When S diffusion along the coincidence interface of Rh(111) with N-terminated wurtzite AlN(000-1) (matched at 4:3 surface cells, rotated by 30°, AlN strained by -0.1% and -0.1%) is calculated with r2SCAN (remark: this method missed its lab check; an idealized interface; may depend on the cell's width), the relative stability of the S_Rh–V_Rh pair (energy above the most stable S state there) is 0.16 eV.